With r2SCAN with HSE06 band edges, we obtain for interstitial Mo in wurtzite GaN [P63mc] (remark: further charges may be stable) a transition level above valence band (+4/+3) of 0.70 eV, a transition level below conduction band (+4/+3) of 2.50 eV, a transition level above valence band (+3/+2) of 1.54 eV, a transition level below conduction band (+3/+2) of 1.66 eV, a transition level above valence band (+2/+1) of 2.45 eV and a transition level below conduction band (+2/+1) of 0.75 eV. Calculations on a missing oxygen atom in α-SrSiO₃ [C2/c] (8f (0.22, 0.41, 0.38)) with DFT-HSE06 (remark: further charges may be stable) yield a transition level above valence band (+2/+1) of 1.64 eV, a transition level below conduction band (+2/+1) of 4.78 eV, a transition level above valence band (+1/0) of 2.91 eV and a transition level below conduction band (+1/0) of 3.51 eV. With DFT-HSE06, we obtain for AuSeO₃ [P-1] a computed layer band gap of 1.31 eV. Calculations on a random mixed crystal of Al₃.₇₇₈In₀.₂₂₂C₃ [R-3m] with DFT-r2SCAN yield a volume of 11.7 Å³/atom. Calculations on a hydrogen interstitial in SnHf₃Sr₄O₁₂ [P-1] with r2SCAN with HSE06 band edges yield a transition level above valence band (+1/-1) of 4.16 eV and a transition level below conduction band (+1/-1) of 1.76 eV. With DFT-HSE06, we obtain for the complex formed by a substitutional germanium impurity at the lanthanum site and a missing oxygen atom in hexagonal La₂O₃ [P-3m1] a binding energy (positive if they attract) (Ge_La(+1) + v_O(+2) → Ge_La–v_O(+3)) of 0.40 eV, a binding energy (positive if they attract) (Ge_La(-1) + v_O(+2) → Ge_La–v_O(+1)) of 1.44 eV, a binding energy (positive if they attract) (Ge_La(-1) + v_O(0) → Ge_La–v_O(-1)) of 1.11 eV and a binding energy (positive if they attract) (Ge_La(-3) + v_O(0) → Ge_La–v_O(-3)) of 1.51 eV. With DFT-r2SCAN, we obtain for the (010) facet of TaTmSr₂O₆ [P2₁/c] (top layer O, then O and SrO, from the bulk band edges) (remark: 4f levels left out) an ionization energy of 6.54 eV. With DFT-HSE06, we obtain for the (100) facet of La₄As₂O₃S₆ [Iba2] (top layer As (out of AsS), then S, S, S (out of AsS) and La, from the bulk band edges) an ionization energy of 5.43 eV.